Formula  Space group  Case  Functional  Remark  Result  expt.
rhombohedral ClN<sub>2</sub>O  R-3m  -  LDA  -  computed band-gap energy 0.00 eV  -
chalcopyrite CuAlS2  I-42d  -  PBEsol  -  computed band-gap energy 1.76 eV  band gap = 3.5 eV (chalcopyrite)
orthorhombic GeO<sub>4</sub>Si  Cmmm  -  r2SCAN+D3(BJ)  -  volume 8.5 A^3/atom  -
monoclinic scandium orthoaluminate (ScAlO<sub>3</sub>)  Cm  -  SevenNet-l3i5 (machine-learned potential)  -  lowest q = 0 optical phonon frequency ν<sub>opt</sub> (minus sign if imaginary) 139.4 cm^-1  -
Hf<sub>2</sub>S<sub>3</sub>Se<sub>3</sub>  -  two-dimensional crystal  r2SCANh  doubtful  ionisation energy 6.37 eV  -
trigonal BInP<sub>2</sub>  P3m1  -  PBEsol  -  cell parameter a 3.601 Å; unit-cell parameter c 6.316 Å; ρ<sub>calc</sub> 4.392 g/cm3; mean distance to the closest neighbouring atom 2.124 Å  -
orthorhombic NbP<sub>2</sub>Ta  Imm2  -  r2SCAN  -  cell parameter a 3.326 Å; lattice parameter b 3.331 Å; unit-cell parameter c 34.32 Å; ρ<sub>calc</sub> 8.798 g/cm3; mean distance to the closest neighbouring atom 2.532 Å; shortest center-to-vertex distance in the Nb coordination polyhedron 2.535 Å  -
monoclinic Co<sub>3</sub>Ni<sub>2</sub>  C2/m  -  LDA  -  magnetic moment 1.21 μB per atom  Co0.6Ni0.4 (alloy, Fm-3m): saturation moment per atom = 1.33 μB